Computed values

stannite Cu2CdGeSe4 (space group I-42m), biaxial ε_∥ = -1%, (001) plane by r²SCAN → unit-cell edge length a 5.719 Å, c 11.23 Å, density 5.677 g cm⁻³, mean nearest-neighbour distance 2.435 Å, min. Ge–1NN distance 2.404 Å, largest Ge–ligand distance in the first coordination shell 2.404 Å [measured: unstrained Cu2CdGeSe4 (α, stannite type, I-42m): a = 5.748, c = 11.053 Å, density = 5.45 g/cm³]
Pt2BiSbAs2 (space group P21) by HSE06 → density of states within about 0.4 eV of the Fermi energy 0.101 states/eV per atom